crystal; space group; theory; remark; net moment [μB/atom]
Fe2InO; I41/amd; PBEsol; not the ground state; 0.0